{"formula": "rhombohedral HgTlAs3O6", "sg": "R3", "xc": "GGA-PBEsol", "theoretical Eg^dir [eV]": 2.046}